DFT results

According to LAK ΔSCF on r²SCAN geometries, an O atom (bonded to 2 Hf at 2.02 to 2.15 Å and 1 Zr at 2.03 Å; 3.1 Å from the defect's centre; 4.2 Å into the orthorhombic Hf0.5Zr0.5O2 from the electrode's outer plane that the polarization points away from) at Si on Zr's site (3.2 Å into the orthorhombic Hf0.5Zr0.5O2 from the electrode's outer plane that the polarization points away from) in a stack of TiN(111)/o-Hf0.5Zr0.5O2/TiN(111) capacitor with 5.6 excess O atoms/nm² (remark: atoms' shifts narrowly missed their lab check; one small model of the interface; the oxide has a head-to-head domain wall; the shift's zero is unsure by a few tenths of an eV) has a chemical shift of the O 1s line relative to its mean in defect-free orthorhombic Hf0.5Zr0.5O2 3 to 5.5 Å from the metal of -0.59 eV.